tetragonal tungsten disilicide (space group I4/mmm, No. 139), aluminum dopant on a silicon site, 1 out of 18 by MACE-MPA-0 (machine-learned potential) → energy of substitution 0.27 eV
Ta2TiMgO8 (space group P2, No. 3), niobium dopant on a tantalum site (6-fold site), 1 out of 4 by r2SCAN (remark: doubtful: it includes the strain energy of another functional's geometry) → energy of substitution 0.74 eV
NbTiSiGe (space group Cm, No. 8), manganese dopant on a titanium site, 1 out of 8 by MACE-MPA-0 (machine-learned potential) → energy of substitution 1.12 eV
MoW4Si10 (space group Fmmm, No. 69), rhenium dopant on a tungsten site (site 1 of 2), 1 out of 12 by PET-OMat-S (machine-learned potential) → energy of substitution -0.09 eV
Ga4NAs2Sb (space group Pmm2, No. 25), lead dopant on a gallium site (next to 2 N), 1 out of 16 by PET-MAD-S 1.6 (machine-learned potential) → energy of substitution -0.03 eV
Al2PSb (space group P-4m2, No. 115), germanium dopant on an antimony site, 1 out of 8 by rVV10 → energy of substitution 0.68 eV
C15b Ni5Zr, vanadium dopant on a zirconium site, 1 out of 4 by PBE → energy of substitution 1.77 eV
CaNi2As2 (space group I4/mmm), Si substituting for As, 1 in 10 by LDA (remark: doubtful: it includes the strain energy of another functional's geometry) → energy of substitution -0.12 eV